First-principles data

Calculations on a Xe atom (bonded to Pd of the surface) of reacted XeF2 (split into Xe (on Pd) and 2 × F (on Pd)) on pristine Pd(111) (adsorbed at an areal density of 0.95/nm²) with r2SCAN on r2SCAN+rVV10 geometries (remark: other products may be lower) yield an atoms-in-molecules (AIM) charge on Xe in the ground state of 0.08 e, a q_Bader(Xe) with the core hole (hole charge included) of 0.82 e and an increase in the adsorbate's Bader electron population with the core hole (an overestimate of the charge transfer) of 0.32.
Calculations on one Xe atom in glassy GeS₂ (at the top of the barrier in one periodic cell's bottleneck, closest contact 3.30 Å between Xe of the gas and S of the glass, opening centred 2.59 Å from the nearest atom of the undisturbed structure) with r2SCAN+rVV10 (remark: a learned potential made the glass; the top is approximate, as no saddle converged) yield a Xe Bader charge of 0.03 e, a maximum displacement magnitude among the glass matrix atoms of 0.87 Å and a glass strain energy of 0.57 eV.